Computed values

In₂SiGeO₇ in No. 4 / DFT-PBEsol / Debye temperature ΘD from the average sound velocity: 458.4 K
NaLiCa2AsP in Pmm2, 1 + 1 superlattice / PET-OMat-S (machine-learned potential) / Debye temperature ΘD from the average sound velocity: 312.2 K
Au₂Ti₃Ta in No. 38 / DFT-PBEsol / Debye temperature ΘD from the average sound velocity: 255.1 K
Pb₃SrTe₄ in No. 65 / DFT-PBEsol / Debye temperature ΘD from the average sound velocity: 180.8 K
Ni₄Mo in No. 166 / DFT-PBEsol / Debye temperature ΘD from the average sound velocity: 412.0 K
MgCdSSe in No. 8 / DFT-PBEsol / Debye temperature ΘD from the average sound velocity: 224.5 K
TlRbCs₂Cl₄ in No. 139 / DFT-PBEsol / Debye temperature ΘD from the average sound velocity: 135.8 K
ZnAlV₆ in No. 38 / DFT-PBEsol / Debye temperature ΘD from the average sound velocity: 423.2 K
CuLa₂Sr in No. 99 / DFT-PBEsol / Debye temperature ΘD from the average sound velocity: 182.7 K
In2Al5N4As3 in Cm / MACE-MPA-0 (machine-learned potential) (remark: doubtful: it relaxed to a cell whose proportions differ from the given one's by over 8%) / Debye temperature ΘD from the average sound velocity: 374.4 K
RhNaCs₂I₄Br₂ in No. 12 / DFT-PBEsol / Debye temperature ΘD from the average sound velocity: 94.00 K
PbCa₄O₅ in No. 87 / DFT-PBEsol / Debye temperature ΘD from the average sound velocity: 489.0 K
Al2SSe2 in Cc / DFT-PBEsol / Debye temperature ΘD from the average sound velocity: 289.1 K
CaScSe2 in P4/mmm / DFT-PBEsol / Debye temperature ΘD from the average sound velocity: 365.7 K
BiAgSCl₂ in No. 63 / DFT-PBEsol / Debye temperature ΘD from the average sound velocity: 203.0 K
NiRuSr in No. 74 / DFT-PBEsol / Debye temperature ΘD from the average sound velocity: 310.2 K